Task: estimate the GGA-PBEsol result for Ga- and F-doped o-ZrO2 (Pca2₁), Ga on 12.5% of cation sites and F on 6.25% of anion sites (fully relaxed, one Zr28Ga4O60F4 special quasirandom structure (SQS), single-domain, x_1 along the long axis and x_3 along P, with P referenced to fluorite) (remark: not checked against measurements; functionals disagree widely).
Answer: piezoelectric coefficient e33 -1.41 C m⁻²

Q: What does RPBE//rev-vdW-DF2 give for the reaction CH2C(C)O* → CH2* + CCO* on Ru(0001)?
A: The forward barrier Ea,fwd, referenced to the adsorbed reactant is 0.41 eV.

Task: estimate the ωB97M-V/SMD//B3LYP-D4 result for the cleavage of the Ga–N bond by HBr in water for the Ga(OH)2(H2O)-NHGa(OH)2(H2O) cluster model of GaN (3 extra explicit H2O, [preassociated etchant] = 1 M, via initial coordination of the entering group to the metal) (remark: this method missed its lab check; includes the metal's uptake of water; the metal may hold too few waters; forms with a further bridge, which can be much lower, were left out).
Answer: ΔE_elec of the reactant complex vs. separated reactants -96.3 kJ/mol, electronic energy ΔE of the first TS (formation of the gallium-bromine bond) with the isolated reactants as zero -88.7 kJ/mol, relative electronic energy of the intermediate with the bond uncleaved and a new ligand other than water at the metal center (separated reactants = 0) -112.4 kJ/mol, electronic energy of the gallium–nitrogen bond cleavage transition state (TS2) referenced to the infinitely separated reactants -52.7 kJ/mol and electronic energy of the exit-channel complex relative to the separated-reactant asymptote -125.0 kJ/mol

Q: What does ωB97M-V//r2SCAN+rVV10 give for the reaction Ti(hfac)2* + F* + Hhfac(g) → Ti(hfac)3* + HF(g) at a top Ti atom (originally bonded to 4 O and 2 F) on anatase TiO2(101) after fluorination to 10.3 F nm⁻² (1.16 nm^2 surface supercell) (remark: not checked against measurements; a state may be metastable; crowded by its periodic images; the last uptake includes an O atom's return to its site)?
A: The energy of reaction for ligand uptake is 0.28 eV.